r2SCAN+rVV10 gives the band of the scissor of SiH2 bonded to Cl and Si (one mode per cell) at the reacting site after the step SiH2Cl2(g) → SiH2Cl* + Cl* (at an adatom and the nearest rest atom (bare Si and bare Si)) on bare Si(111)-2×2 with adatoms (cell area 1.5 nm²) (remark: not checked against measurements; the product may have lower forms) an infrared intensity (per cell, field normal to the surface) of 14 km/mol. PBEsol gives the band of the symmetric Mo-Cl stretch of Cl bonded to Mo (mixed with the skeletal bend at Mo bonded to two Cl, N and two O; one mode per cell) at the reacting site after the step O-MoOCl3* + NH3 → O-MoOCl2(NH2)* + HCl (earlier: MoOCl4 binds at O-H and loses Cl as HCl) on α-cristobalite SiO$_{2}$(101) with a single-silanol density of 4.9 nm⁻² (cell area 1.6 nm²) (remark: not checked against measurements; the product may have lower forms; less sure, as it couples to atoms that were held; rough, from few k-points) an infrared intensity (per cell, summed over both in-plane directions) of 110 km/mol. r2SCAN+rVV10 predicts that the band of the symmetric Zr-O stretch of OH bonded to In and Zr (one mode per cell) at the reacting site after the step O-ZrCl3* + H2O → O-ZrCl2(OH)* + HCl (earlier: ZrCl4 binds at O-H and loses Cl as HCl) on amorphous InGaZnO$_{4}$ with 6.9 OH/nm² (cell area 1.2 nm²) (remark: not checked against measurements; one small patch, and a learned potential made the glass; other bonds also changed, which the equation doesn't show; the product may have lower forms; less sure, as it couples to atoms that were held) has an infrared intensity (per cell, field normal to the surface) of 4.9 km/mol.